Tetrakis(dimethylamido)hafnium adsorbed on a full inhibitor layer of 1,3-diisopropylimidazol-2-ylidene (bound by IiPr → C9H15N2* + ½ H2; 1.9 per nm²), less one molecule per cell, on clean (0001) surface of ruthenium (surface cell area 1.57 nm²) was studied in transition-state theory on rev-vdW-DF2//r2SCAN+rVV10 (remark: not checked against measurements; it binds more strongly between the inhibitors; rates may be too high at low temperature; with estimated vibrations), where its Arrhenius activation energy for molecular desorption (250 °C) equals 0.86 eV, its decadic logarithm of the molecular desorption rate constant in s⁻¹ at 150 °C equals 8.9, its decadic logarithm of the molecular desorption rate constant in s⁻¹ at 250 °C equals 10.9 and its decadic logarithm of the molecular desorption rate constant in s⁻¹ at 350 °C equals 12.2. Within rev-vdW-DF2//r2SCAN+rVV10, the reaction O-[C3H9Si]* + Hf(NMe2)4 → O-Hf(NMe2)3* + [C3H9Si]NMe2 (Hf(NMe2)4 = tetrakis(dimethylamido)hafnium) at a full inhibitor layer of (dimethylamino)trimethylsilane (bound by SiMe3(NMe2) → SiC3H9* + C2H6N*; 1.1 per nm²) on (110) face of molybdenum with a half monolayer of atomic oxygen adsorbed in threefold hollow positions (2×1 periodicity) (surface cell area 1.82 nm²) (remark: not checked against measurements; other bonds change too) is found to have a reaction energy before product desorption, relative to the separated reactants of -0.65 eV and a ΔE$_{r}$ for non-interacting reactants going to non-interacting products of -1.01 eV. Within ωB97M-V//r2SCAN+rVV10, the reaction Cl* + SiH3Cl → H* + SiH2Cl2 on Cl-terminated Si$_{0.5}$Ge$_{0.5}$(100)-(2×1) (one Cl per dimer atom) (surface cell area 1.22 nm²) (remark: r2SCAN+rVV10 missed its lab check on barriers; one random arrangement of the alloy) is found to have an activation barrier from the adsorbed state of 1.55 eV and a saddle-point energy relative to the isolated reactants of 1.32 eV. Within transition-state theory on rev-vdW-DF2//r2SCAN+rVV10, the reaction SiH3(NSi2H6) → SiH3* + NSi2H6* at a full inhibitor layer of aniline (bound by aniline → C6H6N* + ½ H2; 5.4 per nm²) on clean (111) surface of copper (lateral cell area 1.48 nm², under 10 Pa of gas) (remark: not checked against measurements; from a constrained structure, not a true saddle; the final products' energy is unknown; the top may be a constrained point on the way into the layer; with estimated vibrations) is found to have a log₁₀ of the net reaction rate per surface site (s⁻¹) at 150 °C, side reactions ignored of -59.9, a log₁₀ of the net reaction rate per surface site (s⁻¹) at 250 °C, side reactions ignored of -48.5 and a log₁₀ of the net reaction rate per surface site (s⁻¹) at 350 °C, side reactions ignored of -40.7. Within transition-state theory on optB88-vdW//r2SCAN+rVV10, the reaction Ru(tmm)(CO)3 → Ru(tmm)(CO)2* + CO* (Ru(tmm)(CO)3 = tricarbonyl(trimethylenemethane)ruthenium) at a full inhibitor layer of butylphosphonic acid (bound by BuPO3H2 → PC4H10O3* + ½ H2; 4.8 per nm²), less one molecule per cell, on clean (111) surface of platinum (lateral cell area 1.67 nm², under 10 Pa of gas) (remark: not checked against measurements; from a constrained structure, not a true saddle; the reference layer relaxed to a lower form; the top may be a constrained point on the way into the layer; with estimated vibrations) is found to have a log₁₀ of the net reaction rate per surface site (s⁻¹) at 150 °C, side reactions ignored of -18.1, a log₁₀ of the net reaction rate per surface site (s⁻¹) at 250 °C, side reactions ignored of -15.0 and a log₁₀ of the net reaction rate per surface site (s⁻¹) at 350 °C, side reactions ignored of -12.8. Within transition-state theory on r2SCAN+rVV10, the reaction MoOCl4 → MoOCl3* + Cl* on Ge(100)-(2×1), with one H on each dimer atom (1.28 nm² cell, gas at 10 Pa) (remark: this method missed its lab check on sticking probabilities; an electron probably moves on adsorption; the saddle may be that of another motion; with estimated vibrations) is found to have a base-10 logarithm of the Arrhenius A factor for reaction from the adsorbed precursor state in s⁻¹ at 250 °C of 12.4 and a log10 of the surface reaction rate constant relative to the adsorbed state, k in s⁻¹, T = 250 °C of 3.4. Within transition-state theory on rev-vdW-DF2//r2SCAN+rVV10, (1-ethyl-1,4-cyclohexadiene)(ethylbenzene)ruthenium adsorbed on α-cristobalite SiO2(101) with 4.9 single silanols per nm² (1.63 nm² cell) (remark: not checked against measurements) is found to have an Arrhenius activation energy for molecular desorption (250 °C) of 0.71 eV, a decadic logarithm of the molecular desorption rate constant in s⁻¹ at 150 °C of 10.2, a decadic logarithm of the molecular desorption rate constant in s⁻¹ at 250 °C of 11.8 and a decadic logarithm of the molecular desorption rate constant in s⁻¹ at 350 °C of 12.9. The reaction MoOF3* + H2 → MoHOF2* + HF on amorphous Ta2O5 with 4.7 OH per nm², carrying the product of O-H* + MoOF4 → O-MoOF3* + HF (1.27 nm² cell, gas at 10 Pa) was studied in transition-state theory on optB88-vdW//r2SCAN+rVV10 (remark: not checked against measurements; an unconfirmed saddle; one patch of a glass that a learned potential made; the precursor's own reaction is doubtful; the slab has a lower form; with estimated vibrations), where its activation energy for reaction out of the adsorbed state from the Arrhenius equation at 250 °C equals 1.27 eV, its log10 of the surface reaction rate constant relative to the adsorbed state, k in s⁻¹, T = 250 °C equals -1.1 and its log10 of the reaction probability per surface collision at 250 °C equals -15.2. H2 adsorbed on amorphous Si3N4 with 4.3 NH2 and 4.3 NH per nm², carrying the product of RuCpEt(CO)2 → RuC9H10O2* (with new covalent bonds) (lateral cell area 1.16 nm², under 10 Pa of gas) was studied in transition-state theory on r2SCAN+rVV10 (remark: not checked against measurements; one patch of a glass that a learned potential made; the reference surface relaxed to a lower form; the slab has a lower form), where its log10 of the fractional coverage of physisorbed or chemisorbed intact molecules in equilibrium with the gas at 250 °C, not counting reactions equals -7.9. Within optB88-vdW//r2SCAN+rVV10, the reaction Hf(NMe2)4 → C8H23HfN4* + H* (by C-H scission; Hf(NMe2)4 = tetrakis(dimethylamido)hafnium) at a full inhibitor layer of (3-aminopropyl)triethoxysilane (bound by APTES → SiC7H18NO2* + C2H5O*; 1.3 per nm²) on clean (110) surface of tungsten (surface cell area 1.48 nm²) (remark: not checked against measurements; the reference layer relaxed to a lower form) is found to have a saddle-point energy relative to the isolated reactants of 1.04 eV and a transition-state energy difference between the inhibited and uninhibited surfaces (inhibited − uninhibited, each at its best site) of 3.96 eV. Within r2SCAN+rVV10, the reaction C6H6N* + H* → aniline at a full inhibitor layer of aniline (bound by aniline + NH2* → C6H6N* + NH3; 3.8 per nm²) on monoclinic HfO$_{2}$(001) (aminated, bridging NH$_{2}$: 3.8 nm⁻², bridging OH: 3.8 nm⁻²) (surface cell area 1.06 nm²) (remark: this method missed its lab check on layers' densities and losses; the slab has a lower form) is found to have an E$_{a}$ of 0.87 eV, a ΔE$_{rxn}$ (adsorbed products) of 0.03 eV, a reaction energy to the separated products of 1.73 eV and an energy required to desorb the gaseous product of 1.70 eV. (2,4-dimethylpentadienyl)(ethylcyclopentadienyl)ruthenium adsorbed on pristine C54-TiSi$_{2}$(001) (surface cell area 1.57 nm²) was studied in transition-state theory on r2SCAN+rVV10 (remark: not checked against measurements; the adsorbed molecule has a nearly broken bond; the slab has a lower form), where its Arrhenius activation energy for molecular desorption (250 °C) equals 2.90 eV, its log10(ν$_{des}$ / s⁻¹) for desorption of the intact molecule at 250 °C equals 19.0, its decadic logarithm of the molecular desorption rate constant in s⁻¹ at 150 °C equals -15.5, its decadic logarithm of the molecular desorption rate constant in s⁻¹ at 250 °C equals -8.9, its decadic logarithm of the molecular desorption rate constant in s⁻¹ at 350 °C equals -4.4 and its decadic logarithm of the molecular desorption rate constant in s⁻¹ at 450 °C equals -1.2.